Relaxed structures from a DFT study of Bi on As's site at the Ga core of the Frank partial of vacancy type in GaAs (F-43m)

They can include metastable forms and reference structures, such as a clean host or a free molecule. Learned potentials proposed many of the starting structures, and made any amorphous part.

The defect in the dipole's cell (As307BiGa308, charge -2), relaxed in r2SCAN:
616
Lattice="21.3215 -21.2769 -1.8854 20.0624 21.2769 1.9412 0 0 16.0337" pbc="T T T"
As 23.976 -11.873 0.049
Ga 26.298 -11.038 0.03
As 26.295 -8.577 0.032
Ga 28.542 -7.605 0.013
As 33.075 -7.463 0.038
Ga 7.863 -6.63 0.044
As 28.515 -5.195 0.025
Ga 24.008 -4.537 0.04
As 7.91 -4.166 0.035
Ga 30.562 -3.866 0.041
Ga 10.275 -3.608 -0.037
Ga 3.355 -2.957 0.029
As 24.084 -2.103 0.038
Ga 29.537 -1.685 0.033
Ga 26.351 -1.226 0.026
As 3.499 -0.473 0.041
As 19.113 -18.337 0.093
Ga 21.498 -17.576 0.093
As 21.587 -15.112 0.071
Ga 23.948 -14.339 0.061
Ga 16.949 -14.091 0.077
As 17.004 -11.627 0.069
Ga 19.351 -10.943 0.063
Ga 12.428 -10.398 0.074
As 19.381 -8.494 0.061
As 12.445 -7.946 0.085
Ga 21.705 -7.751 0.051
Ga 14.812 -7.385 0.056
Ga 35.287 -6.293 0.074
As 21.708 -5.307 0.051
As 14.844 -4.956 0.057
Ga 17.187 -4.323 0.064
As 35.298 -3.784 0.071
Ga 37.641 -2.853 0.058
As 17.234 -1.905 0.087
Ga 19.547 -1.171 0.067
Ga 12.684 -0.595 0.086
As 37.753 -0.35 0.075
Ga 35.443 0.572 0.173
Ga 14.942 2.12 0.211
As 12.587 1.74 0.853
Ga 9.481 7.568 1.804
As 7.369 6.177 1.936
As 14.085 7.656 1.925
As 9.541 10.026 1.879
Ga 11.69 11.332 1.921
Ga 27.47 -14.295 2.033
As 27.484 -11.789 2.038
Ga 29.692 -10.619 2.016
As 29.766 -8.159 2.031
Ga 25.156 -7.761 2.04
Ga 31.892 -6.78 2.042
As 25.151 -5.309 2.042
Ga 27.411 -4.377 2.027
As 31.9 -4.271 2.036
As 4.498 -3.841 2.033
Ga 6.885 -3.172 2.049
Ga 34.059 -2.932 2.048
As 27.723 -1.946 2.026
Ga 22.98 -1.245 2.048
As 7.154 -0.675 2.039
Ga 4.813 0.31 2.027
Ga 31.877 1.017 2.03
As 22.974 1.183 2.049
Ga 25.281 1.957 2.042
As 4.973 2.812 2.005
As 32.157 3.498 2.016
Ga 7.386 3.604 2.008
Ga 34.542 4.059 2.034
As 25.293 4.364 2.027
As 18.529 4.524 2.047
Ga 27.637 4.935 2.025
Ga 20.815 5.305 2.029
As 34.65 6.54 2.016
As 27.718 7.368 2.008
As 20.84 7.745 1.997
Ga 30.096 7.875 2.013
Ga 23.152 8.483 2
Ga 16.327 8.58 1.967
As 30.122 10.326 2.001
As 23.184 10.925 1.984
As 16.308 11.022 1.951
Ga 25.523 11.609 1.99
Ga 18.608 11.866 1.967
As 25.561 14.054 1.978
As 18.637 14.324 1.955
Ga 20.976 15.106 1.967
As 21.046 17.565 1.957
As 22.684 -18.406 2.099
Ga 17.941 -17.484 2.094
As 25.125 -15.152 2.066
As 18.065 -15.004 2.08
Ga 20.428 -14.273 2.076
As 20.483 -11.809 2.067
As 13.545 -11.324 2.071
Ga 22.823 -11.043 2.055
Ga 15.899 -10.709 2.073
As 22.845 -8.584 2.053
As 15.922 -8.261 2.072
As 8.956 -7.567 2.052
Ga 18.27 -7.617 2.065
Ga 11.305 -6.961 2.059
As 18.292 -5.181 2.069
As 11.322 -4.484 2.061
Ga 20.607 -4.452 2.058
Ga 13.729 -4.11 2.063
As 20.677 -2.015 2.061
As 13.697 -1.717 2.068
Ga 16.071 -1.07 2.078
As 34.074 -0.286 2.08
Ga 38.986 0.455 2.064
As 16.244 1.321 2.091
Ga 18.509 2.095 2.063
Ga 13.977 5.259 2.131
As 11.559 4.753 2.516
As 12.736 1.496 3.376
As 10.852 6.882 3.681
Ga 12.897 8.276 3.915
As 12.896 10.709 3.931
Ga 26.286 -11.038 4.042
As 26.289 -8.576 4.045
As 12.446 -7.931 4.042
Ga 28.522 -7.575 4.027
As 33.08 -7.459 4.045
As 28.506 -5.175 4.036
Ga 24.011 -4.539 4.049
Ga 30.564 -3.866 4.037
As 35.289 -3.733 4.05
Ga 3.353 -2.96 4.029
Ga 29.539 -1.687 4.015
Ga 26.361 -1.238 4.047
As 3.502 -0.478 4.005
Ga 1.173 0.396 4.001
As 30.544 0.509 4.041
As 26.394 1.147 4.046
Ga 15.024 2.119 4.025
As 8.556 2.61 4.041
As 35.619 3.061 4.035
Ga 3.755 3.646 3.991
As 28.733 4.119 4.044
As 21.907 4.455 4.04
Ga 31.121 4.486 4.038
Ga 24.213 5.195 4.046
Ga 17.418 5.345 4.05
As 31.206 6.945 4.018
Ga 33.569 7.496 4.021
As 24.266 7.625 4.004
As 17.431 7.779 3.993
Ga 26.604 8.281 3.991
Ga 19.724 8.587 4.001
As 26.638 10.713 3.988
As 19.744 11.035 3.978
Ga 29.012 11.255 3.999
Ga 15.137 11.756 3.962
Ga 22.069 11.797 3.986
As 15.162 14.229 3.96
As 22.117 14.252 3.975
Ga 24.469 14.968 3.984
Ga 17.47 15.127 3.961
As 17.506 17.598 3.952
Ga 19.874 18.398 3.958
As 19.99 20.874 3.955
As 19.11 -18.34 4.1
Ga 21.499 -17.582 4.103
As 21.586 -15.117 4.083
Ga 23.946 -14.344 4.073
Ga 16.945 -14.099 4.081
As 23.969 -11.876 4.062
As 17.003 -11.634 4.073
Ga 19.35 -10.945 4.071
Ga 12.432 -10.381 4.058
As 19.381 -8.495 4.068
Ga 21.706 -7.753 4.059
Ga 14.811 -7.365 4.082
Ga 7.863 -6.641 4.06
Ga 35.279 -6.261 4.059
As 21.711 -5.308 4.06
As 14.835 -4.93 4.09
Ga 17.184 -4.32 4.074
As 7.903 -4.179 4.064
Ga 37.642 -2.843 4.064
As 24.089 -2.105 4.053
As 17.236 -1.902 4.064
Ga 19.547 -1.164 4.055
Ga 12.693 -0.788 4.127
As 37.715 -0.344 4.053
Ga 8.239 0.106 4.147
Ga 35.361 0.528 4.058
As 19.551 1.266 4.092
Ga 21.848 2.021 4.053
As 15.157 4.512 4.095
Ga 10.269 -3.648 4.166
Ga 11.035 3.105 4.244
As 10.342 -1.236 4.807
Ga 28.612 1.826 4.799
Ga 9.561 7.34 5.797
As 9.604 9.89 5.839
As 7.353 6.145 5.903
Ga 11.688 11.322 5.927
Ga 27.504 -14.314 6.048
As 27.495 -11.802 6.036
Ga 29.724 -10.66 5.962
As 29.779 -8.18 6.007
Ga 31.896 -6.775 6.041
Ga 27.418 -4.368 6.045
As 31.895 -4.26 6.044
As 4.469 -3.854 6.04
As 27.747 -1.939 6.046
As 34.13 -0.329 6.049
Ga 4.677 0.332 6.026
Ga 31.941 0.881 6.041
Ga 25.22 1.913 6.04
As 4.957 2.817 5.995
As 32.155 3.421 6.029
Ga 7.381 3.6 6.016
Ga 34.527 4.037 6.033
As 25.337 4.343 6.029
Ga 27.667 5.063 6.025
Ga 20.799 5.294 6.044
As 34.647 6.524 6.024
As 13.993 7.531 5.951
As 27.705 7.461 6.013
As 20.852 7.736 6
Ga 30.101 7.891 6.015
Ga 16.245 8.513 5.991
Ga 23.161 8.483 6.005
As 30.128 10.342 6.007
As 23.186 10.923 5.99
As 16.287 10.974 5.973
Ga 25.528 11.589 5.997
Ga 18.589 11.844 5.98
As 25.563 14.039 5.99
As 18.63 14.308 5.969
Ga 20.969 15.097 5.976
As 21.043 17.558 5.965
As 22.696 -18.404 6.11
Ga 17.939 -17.482 6.098
As 25.142 -15.151 6.076
As 18.062 -15.002 6.087
Ga 20.425 -14.272 6.084
As 20.482 -11.807 6.075
As 13.535 -11.305 6.074
Ga 22.82 -11.04 6.066
Ga 15.898 -10.722 6.077
As 22.845 -8.581 6.063
As 15.924 -8.28 6.074
Ga 25.156 -7.755 6.05
As 8.971 -7.574 6.064
Ga 18.268 -7.622 6.073
Ga 11.355 -7.087 6.075
As 25.157 -5.303 6.052
As 18.288 -5.188 6.075
As 11.406 -4.664 6.08
Ga 20.601 -4.457 6.064
Ga 13.739 -4.006 6.097
Ga 6.836 -3.169 6.056
Ga 34.076 -2.949 6.054
As 20.65 -2.023 6.066
As 13.845 -1.565 6.136
Ga 22.959 -1.255 6.054
Ga 16.192 -1.029 6.084
As 6.923 -0.652 6.079
Ga 38.965 0.454 6.059
As 22.938 1.172 6.051
As 16.044 1.372 6.129
Ga 18.374 2.11 6.079
As 18.501 4.534 6.072
Ga 13.88 5.082 6.082
As 12.1 3.438 6.387
As 10.366 -1.185 7.34
Ga 28.613 1.828 7.275
As 10.707 6.887 7.854
Ga 12.818 8.226 7.94
As 12.878 10.683 7.938
Ga 26.298 -11.037 8.046
As 26.297 -8.577 8.048
Ga 28.545 -7.604 8.026
As 28.52 -5.196 8.04
Ga 10.275 -3.608 7.98
Ga 3.357 -2.958 8.046
Ga 26.357 -1.229 8.038
Ga 8.303 0.217 7.975
Ga 1.177 0.398 8.028
As 30.542 0.511 8.039
Ga 35.361 0.526 8.04
As 26.395 1.155 8.035
As 8.594 2.825 8.034
As 35.619 3.059 8.033
Ga 3.777 3.647 8.002
As 28.732 4.126 8.013
As 21.915 4.453 8.041
Ga 31.121 4.488 8.017
Ga 24.219 5.194 8.015
As 31.206 6.947 8.016
Ga 33.566 7.51 8.019
As 24.264 7.624 8.014
As 17.446 7.773 7.987
Ga 26.602 8.278 8.032
Ga 19.735 8.582 7.995
As 26.635 10.709 8.012
As 19.749 11.03 7.984
Ga 29.007 11.253 8.011
Ga 15.108 11.768 7.96
Ga 22.071 11.792 7.992
As 22.112 14.245 7.981
As 15.147 14.253 7.954
Ga 24.46 14.958 7.987
Ga 17.463 15.136 7.966
As 17.51 17.607 7.956
Ga 19.88 18.407 7.967
As 19.998 20.883 7.957
As 19.113 -18.337 8.101
Ga 21.498 -17.575 8.106
As 21.587 -15.112 8.086
Ga 23.948 -14.339 8.077
Ga 16.949 -14.091 8.09
As 23.976 -11.873 8.065
As 17.004 -11.627 8.085
Ga 19.351 -10.942 8.079
Ga 12.428 -10.398 8.093
As 19.381 -8.493 8.077
As 12.445 -7.946 8.103
Ga 21.705 -7.751 8.067
Ga 14.812 -7.385 8.073
As 33.074 -7.445 8.052
Ga 7.864 -6.631 8.06
Ga 35.276 -6.257 8.071
As 21.709 -5.306 8.068
As 14.844 -4.956 8.074
Ga 24.009 -4.537 8.055
Ga 17.187 -4.323 8.081
As 7.91 -4.166 8.053
Ga 30.566 -3.866 8.051
As 35.289 -3.731 8.066
Ga 37.642 -2.843 8.071
As 24.087 -2.102 8.055
As 17.235 -1.905 8.103
Ga 29.542 -1.689 8.069
Ga 19.548 -1.171 8.083
Ga 12.684 -0.595 8.103
As 3.506 -0.474 8.055
As 37.715 -0.344 8.063
As 19.557 1.259 8.051
Ga 21.852 2.019 8.053
Ga 10.678 4.393 8.129
As 15.103 4.521 8.12
Ga 17.377 5.344 8.082
Ga 14.94 2.119 8.228
As 12.586 1.74 8.871
Ga 9.479 7.572 9.819
As 14.086 7.654 9.939
As 9.541 10.031 9.895
Ga 11.686 11.343 9.933
Ga 27.469 -14.295 10.049
Ga 29.691 -10.619 10.033
As 29.766 -8.158 10.047
Ga 27.411 -4.377 10.041
As 4.498 -3.842 10.05
As 27.723 -1.946 10.047
As 34.074 -0.286 10.017
Ga 4.813 0.31 10.044
Ga 31.878 1.017 10.049
Ga 25.28 1.957 10.042
As 4.973 2.812 10.022
As 32.157 3.498 10.041
Ga 7.385 3.605 10.026
Ga 34.542 4.06 10.027
As 25.293 4.364 10.039
Ga 27.637 4.935 10.033
Ga 20.816 5.305 10.044
As 7.369 6.178 9.953
As 34.65 6.54 10.023
As 27.718 7.367 10.02
As 20.841 7.744 10.013
Ga 30.096 7.875 10.019
Ga 23.153 8.482 10.015
Ga 16.329 8.576 9.981
As 30.122 10.326 10.013
As 23.185 10.925 10.001
As 16.311 11.017 9.96
Ga 25.524 11.609 10.005
Ga 18.61 11.865 9.982
As 25.562 14.054 9.995
As 18.641 14.322 9.97
Ga 20.979 15.104 9.983
As 21.049 17.563 9.973
As 22.68 -18.406 10.114
Ga 17.952 -17.468 10.102
As 25.124 -15.152 10.082
As 18.071 -14.994 10.095
Ga 20.433 -14.268 10.093
As 20.486 -11.805 10.083
As 27.483 -11.789 10.054
As 13.547 -11.329 10.087
Ga 22.824 -11.041 10.072
Ga 15.9 -10.71 10.089
As 22.846 -8.582 10.069
As 15.922 -8.261 10.089
Ga 25.157 -7.76 10.055
As 8.957 -7.568 10.068
Ga 18.269 -7.618 10.082
Ga 11.305 -6.962 10.076
Ga 31.892 -6.781 10.063
As 25.151 -5.308 10.057
As 18.292 -5.182 10.085
As 11.322 -4.485 10.078
Ga 20.607 -4.452 10.075
As 31.9 -4.271 10.052
Ga 13.729 -4.11 10.08
Ga 6.885 -3.172 10.066
Ga 34.059 -2.933 10.064
As 20.677 -2.015 10.077
As 13.697 -1.717 10.085
Ga 22.98 -1.245 10.063
Ga 16.07 -1.07 10.095
As 7.154 -0.674 10.056
Ga 38.986 0.455 10.051
As 22.974 1.183 10.058
As 16.243 1.321 10.106
Ga 18.509 2.094 10.076
As 18.53 4.523 10.063
Ga 13.977 5.258 10.147
As 11.558 4.753 10.534
As 12.737 1.496 11.393
As 10.852 6.883 11.695
Ga 35.442 0.574 11.925
Ga 12.898 8.276 11.927
As 12.896 10.709 11.939
As 15.162 14.229 11.947
Ga 28.52 -7.574 12.04
Ga 30.559 -3.865 12.046
As 35.298 -3.786 12.044
Ga 3.351 -2.96 12.046
Ga 29.535 -1.683 12.047
As 3.495 -0.477 12.018
As 37.752 -0.35 12.042
Ga 1.163 0.397 12.011
As 30.469 0.539 12.024
Ga 15.024 2.119 12.041
As 35.634 3.089 12.024
Ga 3.753 3.646 12.008
Ga 31.107 4.509 12.048
As 31.203 6.96 12.03
Ga 33.572 7.488 12.037
As 24.266 7.625 12.019
As 17.432 7.778 12.008
Ga 26.604 8.283 12.003
Ga 19.725 8.586 12.018
As 26.638 10.714 12.003
As 19.745 11.034 11.995
Ga 29.013 11.255 12.014
Ga 15.137 11.755 11.963
Ga 22.069 11.797 12.003
As 22.117 14.252 11.992
Ga 24.469 14.967 12.001
Ga 17.47 15.127 11.971
As 17.506 17.599 11.962
Ga 19.874 18.399 11.971
As 19.99 20.874 11.953
As 19.106 -18.332 12.116
Ga 21.497 -17.581 12.12
As 21.587 -15.115 12.1
Ga 23.947 -14.344 12.09
Ga 16.944 -14.101 12.098
As 23.969 -11.876 12.078
As 17.002 -11.636 12.09
Ga 26.287 -11.039 12.058
Ga 19.35 -10.946 12.087
Ga 12.434 -10.384 12.075
As 26.288 -8.576 12.061
As 19.381 -8.496 12.084
As 12.447 -7.933 12.059
Ga 21.706 -7.754 12.075
As 33.081 -7.478 12.059
Ga 14.811 -7.365 12.099
Ga 7.863 -6.642 12.077
Ga 35.29 -6.297 12.056
As 21.71 -5.309 12.076
As 28.501 -5.174 12.051
As 14.835 -4.931 12.107
Ga 24.011 -4.539 12.065
Ga 17.184 -4.321 12.091
As 7.902 -4.18 12.081
Ga 37.641 -2.854 12.077
As 24.085 -2.105 12.069
As 17.235 -1.902 12.08
Ga 19.546 -1.165 12.071
Ga 26.355 -1.234 12.06
Ga 12.692 -0.788 12.144
As 26.356 1.151 12.063
As 19.548 1.265 12.106
Ga 21.844 2.022 12.063
As 8.556 2.609 12.058
As 28.72 4.136 12.061
As 15.158 4.511 12.111
As 21.906 4.455 12.055
Ga 24.212 5.196 12.059
Ga 17.419 5.344 12.066
Ga 10.269 -3.648 12.183
Ga 8.237 0.105 12.165
Ga 11.035 3.104 12.262
As 10.341 -1.236 12.824
Ga 28.558 1.848 12.812
Ga 9.562 7.335 13.813
As 7.352 6.144 13.919
As 9.604 9.884 13.854
Ga 11.691 11.31 13.939
Ga 29.721 -10.674 13.979
As 29.762 -8.199 14.023
Ga 4.669 0.332 14.042
As 4.954 2.816 14.012
As 32.128 3.468 14.046
Ga 7.379 3.598 14.033
As 25.33 4.347 14.046
Ga 27.657 5.079 14.042
As 34.647 6.508 14.041
As 13.992 7.532 13.965
As 27.701 7.473 14.03
As 20.852 7.736 14.018
Ga 30.098 7.898 14.032
Ga 16.244 8.516 14.005
Ga 23.162 8.483 14.023
As 30.129 10.347 14.024
As 23.186 10.923 14.008
As 16.284 10.978 13.982
Ga 25.528 11.588 14.014
Ga 18.587 11.845 13.995
As 25.562 14.038 14.007
As 18.627 14.309 13.983
Ga 20.966 15.098 13.992
As 21.041 17.56 13.98
As 22.692 -18.404 14.129
Ga 17.95 -17.467 14.123
As 25.141 -15.152 14.093
As 18.068 -14.992 14.107
Ga 20.429 -14.266 14.101
Ga 27.503 -14.317 14.065
As 20.484 -11.804 14.093
As 27.492 -11.807 14.053
As 13.537 -11.31 14.091
Ga 22.822 -11.039 14.082
Ga 15.898 -10.724 14.094
As 22.845 -8.58 14.08
As 15.924 -8.281 14.091
Ga 25.156 -7.755 14.067
As 8.971 -7.574 14.082
Ga 18.268 -7.623 14.09
Ga 11.355 -7.087 14.091
Ga 31.88 -6.831 14.058
As 25.154 -5.303 14.069
As 18.287 -5.189 14.092
As 11.406 -4.664 14.097
Ga 20.601 -4.458 14.081
Ga 27.414 -4.368 14.062
As 31.851 -4.346 14.06
Ga 13.739 -4.006 14.114
As 4.467 -3.854 14.057
Ga 6.834 -3.17 14.073
Ga 34.056 -3.174 14.072
As 20.647 -2.025 14.083
As 27.736 -1.937 14.063
Ga 22.955 -1.256 14.071
Ga 16.192 -1.029 14.101
As 6.917 -0.652 14.095
Bi 34.098 -0.388 14.066
Ga 38.962 0.462 14.075
Ga 31.773 0.976 14.057
As 22.916 1.171 14.068
As 16.046 1.372 14.146
Ga 25.19 1.918 14.056
Ga 18.376 2.11 14.096
Ga 34.525 4.012 14.05
As 18.501 4.536 14.09
Ga 13.88 5.083 14.098
Ga 20.799 5.293 14.062
As 13.845 -1.565 14.152
As 12.102 3.436 14.404
Ga 28.557 1.851 15.296
As 10.365 -1.185 15.356
As 10.708 6.884 15.87
Ga 8.3 0.216 15.991
As 8.594 2.823 16.049
Ga 3.774 3.646 16.02
As 28.719 4.143 16.03
Ga 31.108 4.511 16.041
Ga 24.218 5.194 16.036
As 31.202 6.962 16.038
Ga 33.568 7.502 16.038
As 24.263 7.624 16.033
As 17.443 7.778 16.004
Ga 12.819 8.223 15.957
Ga 19.734 8.583 16.012
As 12.879 10.677 15.954
As 26.635 10.711 16.031
As 19.746 11.031 16
Ga 29.007 11.252 16.03
Ga 15.11 11.762 15.977
Ga 22.069 11.793 16.009
As 15.147 14.244 15.971
As 22.109 14.246 15.998
Ga 24.458 14.958 16.004
Ga 17.46 15.134 15.982
As 17.508 17.607 15.973
Ga 19.878 18.409 15.983
As 19.994 20.885 15.973
Ga 1.167 0.399 16.051
As 30.467 0.54 16.089
As 26.357 1.158 16.052
As 19.554 1.26 16.071
Ga 21.848 2.02 16.077
As 35.635 3.086 16.077
Ga 10.679 4.39 16.145
As 15.103 4.524 16.137
As 21.914 4.453 16.061
Ga 17.376 5.348 16.099
Ga 26.601 8.28 16.054
